Computed values

Q: What does r²SCAN+rVV10 give for GaLa2I2 (P-3m1)?
A: The net moment is 0.00 μB per atom.

Task: estimate the DFT (r2SCAN) result for ReAlO4 (P2/c).
Answer: energy of formation -2.30 eV per atom

Task: estimate the r²SCAN+U result for Mn4FeCr3F20 (P-1).
Answer: net moment 0.29 μB per atom

Task: estimate the a learned potential, on a structure that the potential relaxed and DFT didn't result for Li9Ge2 (C2/m).
Answer: volume by a learned potential, on a structure that it relaxed and DFT didn't 15.44 Å³ per atom, formation energy by a learned potential, on a structure that it relaxed and DFT didn't -0.282 eV per atom and energy above rivals by a learned potential, on a structure that it relaxed and DFT didn't 23 meV per atom

Task: estimate the PET-OMat, harmonic (on a structure that the potential relaxed and DFT didn't) result for UGdBa2O6 (Fm-3m).
Answer: lowest optical phonon at Γ (negative if imaginary) by a learned potential -138 cm⁻¹, highest phonon at Γ without the LO shift by a learned potential 747 cm⁻¹, lowest phonon among the waves that double the cell (negative if imaginary) by a learned potential -122 cm⁻¹, most imaginary phonon (negative, or 0 if there is none) by a learned potential -138 cm⁻¹, top of the phonon spectrum by a learned potential 747 cm⁻¹ and frequency of the octahedra's tilt (negative if imaginary) by a learned potential -138 cm⁻¹

Task: estimate the r²SCAN+U result for Cr2Fe3LiO8 (Imm2).
Answer: density 4.65 g/cm³ and energy above competing phases 28 meV/atom

Q: What does HSE06, on r²SCAN's cells give for chalcopyrite AlCuSe2 (I-42d)?
A: The HSE06 gap's slope with pressure is 65.5 meV per GPa.

Task: estimate the DFT-PBE result for L10 MnGa (P4/mmm).
Answer: largest atomic moment 2.54 μB, magnetisation 1.09 T, size of the spin polarisation at Fermi level 27 % and lead of parallel spins over the best other order 52 meV per magnetic atom
As measured, MnGa (L1_0, P4/mmm) has a saturation magnetisation of 0.78 T.

Task: estimate the r²SCAN+rVV10 result for VSc2Te4 (Cm).
Answer: largest atomic moment 2.46 μB, magnetisation 0.00 T and lead of parallel spins over the best other order -25 meV per magnetic atom

Task: estimate the DFT (r2SCAN) result for hexagonal CrAgCs2Cl6.
Answer: shear modulus 10 GPa and Young's modulus 26 GPa

Task: estimate the r²SCAN+rVV10 result for Fe2NI (Pna21).
Answer: energy of formation -0.02 eV per atom

Task: estimate the DFT (r2SCAN) result for Co3TaB2 (P6/mmm).
Answer: shear modulus 181 GPa and Young's modulus 453 GPa